With DFT (PBEsol), we obtain for BAlN2 (R3m) a θ_D^el of 1081 K.

With PET-OMAD-S (machine-learned potential), we obtain for YScIn2N4 (I4/mmm) (at 8 gigapascals) a volume of 12.2 Å3/atom.

Calculations on CsY2TlSe4 (P-6m2) (+1% uniaxial deformation along [0001]) with M06-SX yield a calculated minimum direct energy gap of 3.003 eV.

With rSCAN, we obtain for ScGaAlN3 (I4mm) (+4.5% biaxial strain in the (110) plane) a calculated minimum direct energy gap of 1.254 eV.

With AM05, we obtain for MnFeCo2Ni6 (Pm) a calculated electronic band gap of 0.00 eV.

Calculations on D019 MoCo3 (P6_3/mmc) with HISS yield an electronic density of states near the Fermi level (within about 0.4 eV) of 0.415 states/eV per atom, a spin polarization near the Fermi level of 0.83 % and a highest spin magnetic moment among all atomic sites of 2.281 μB.

Calculations on In3NP2 (Imm2) with r2SCAN meta-GGA yield a volume of 21.9 Å3/atom.

With rVV10, we obtain for Be2Si2PAs3 (C2) an electron effective mass of 0.38 mₑ.

With v2-sregTM, we obtain for Ti2VAlN2 (Imm2) a calculated electronic band gap of 0.00 eV.

With TASK, we obtain for GaAl3N2P2 (Pm) an electron effective mass of 0.34 mₑ.

Calculations on TaZrCrMo3 (R3m) with AM05 yield an electronic density of states near the Fermi level (within about 0.2 eV) of 0.682 states/eV per atom.

With DFT (PBEsol), we obtain for La3CuGe3 (Imm2) (remark: without LO-TO splitting) a highest-frequency Γ mode without LO–TO splitting of 246 cm^-1.